Computed values

Sr3LaPd8 (R3m); r2SCAN meta-GGA; mean net atomic charge of Sr from Bader analysis: 1.31 e; mean net atomic charge of La from Bader analysis: 1.47 e; mean net atomic charge of Pd from Bader analysis: -0.68 e
K2Cu3CdF12 (R-3m); r2SCAN meta-GGA; magnitude of CQ(Cu): 50.1 MHz; highest nuclear quadrupole resonance frequency of copper: 25.1 MHz; cadmium electric field gradient (Vzz): 11.5 ×10²¹ V/m²; EFG asymmetry parameter η at the Cd site: 0.10
CuScSnS3 (Cmcm); r2SCAN shifted to the HSE06 gap; refractive index n (λ → ∞): 3.17; high-frequency dielectric constant: 10.1; real part of the complex refractive index at 589 nm: 3.66; Δn (long-wavelength limit): 0.083; double refraction for 589 nm light: 0.102; photon energy hν at the 1 per micron onset of direct absorption: 2.34 eV
ZrNb2Mn9 (R-3m); r2SCAN meta-GGA; Drude plasma energy ħΩ_p: 1.18 eV; root-mean-square Fermi velocity: 1.16 ×10⁵ m/s; resistivity–mean free path product (ρλ): 45.0 ×10⁻¹⁶ Ω m²; plasma frequency along the direction where it is lowest: 1.06 eV; max. plasma freq.: 1.23 eV; resistivity–mean free path product along the best axis: 41.8 ×10⁻¹⁶ Ω m²
KNaSc2Cl8 (P2/m); r2SCAN+rVV10; energy offset between the first and second valence bands: 0.00 eV
Pd3PtSb2 (Cmc21); r2SCAN meta-GGA; calculated band gap including spin-orbit coupling: 0.00 eV
RuIr2Ga4 (I4/mmm); r2SCAN meta-GGA; number of electrons in occupied 4d states per Ru atom: 7.6; Ru 4d-band center vs. EF (occupied states): -2.67 eV; number of electrons in occupied 5d states per Ir atom: 8.1; Ir 5d-band center vs. EF (occupied states): -3.55 eV; number of electrons in occupied 4s states per Ga atom: 1.0; Ga 4s-band center vs. EF (occupied states): -8.06 eV
C10H20N4O3 (P-1); HSE06 hybrid DFT; calculated min. direct gap: 5.55 eV; calculated band gap including spin-orbit coupling: 5.47 eV